Calculated properties

incorporated water (one molecule, as H2O or two hydroxyls) in low-density InGaZnO4 glass (ρ = 4.75 g·cm⁻³), at a site beside a void where it rests at charge 0 as two hydroxyls, with O bonded to In at 2.08 Å, In at 2.10 Å, and O bonded to In at 2.03 Å; HSE06 (relaxed in HSE06) (remark: a learned potential made the glass; not checked against measurements, and a related check on crystals missed; one site in one model); energy difference ΔE (two hydroxyls minus intact molecule): -0.51 eV
water molecule taken up intact or as two OH groups by an amorphous oxide of indium, gallium and zinc in the atomic ratio 2:1:2, at a site beside a void where it rests at charge 0 as two hydroxyls, with O bonded to In at 2.19 Å, Zn at 2.24 Å, In at 2.28 Å, and O bonded to Zn at 2.07 Å, Zn at 2.15 Å, In at 2.23 Å; DD-PBE0 (remark: a learned potential made the glass; not checked against measurements, and a related check on crystals missed; one site in one model); energy difference ΔE (two hydroxyls minus intact molecule): -0.07 eV